Simulation summary

Compound; Case; Method; Remark; Result
a-SiO2 with 4.1 F atoms/nm²; "etch step (*O)2SiF2 + CH3F(g) → (*O)SiF3 + *OCH3 (CH3F breaking the Si-O back bond; once the site has reacted with 1 HF), site: Si, initial bonds: F 1.56 Å, F 1.57 Å, O 1.60 Å, O 1.60 Å, bond broken: 1.60 Å, cell area: 1.45 nm²"; RPBE//r2SCAN+rVV10; "r2SCAN+rVV10 missed its lab check on barriers; one patch of a glass that a learned potential made; one site of one small amorphous model; the surface is metastable, as it has a lower form"; "activation barrier (from the adsorbed state) 2.80 eV; transition-state energy (relative to the separated reactants) 2.96 eV; reverse barrier 2.68 eV; overall barrier (largest rise from any state to a later one) 2.96 eV"
otherwise clean Ge(111)-2×2 with adatoms; reaction F* + H* → HF(g) (recombinative desorption) at an adatom and the nearest rest atom (Ge-F and Ge-H), in-plane supercell area 1.66 nm²; RPBE//r2SCAN+rVV10; r2SCAN+rVV10 missed its lab check on barriers; "activation barrier 1.29 eV; reverse barrier (from the adsorbed products) 0.67 eV"
Si(110), with one F on each top Si atom; etch step (*Si)(*SiF)2SiF + Cl(g) → (*Si)(*SiF)SiClF + *SiF• (Cl• breaking the Si-Si chain bond), 1.25 nm² cell; RPBE//r2SCAN+rVV10; "r2SCAN+rVV10 missed its lab check on barriers; a barrierless path may exist; a lower path may exist; any barrier to the etchant's arrival is left out; other bonds change too; semilocal DFT tends to lower or remove radicals' barriers; the saddle covers only a later part of the step; the saddle may be that of another motion"; activation barrier (from the start of the path) 1.44 eV
Si0.5Ge0.5(100)-(2×1), with one F on each dimer atom; etch step (*Ge)(*Si)(*SiF)GeF + HF(g) → (*Si)(*SiF)GeF2 + *GeH (HF breaking the Ge-Ge back bond), at the Ge that starts bonded to F at 1.75, Si at 2.40, Si at 2.47 and Ge at 2.43 Å, whose 2.43 Å bond breaks, 1.22 nm² cell; RPBE//r2SCAN+rVV10; "r2SCAN+rVV10 missed its lab check on barriers; one random arrangement of the alloy"; "activation barrier (from the adsorbed state) 1.76 eV; transition-state energy (relative to the separated reactants) 1.63 eV; reverse barrier 0.92 eV"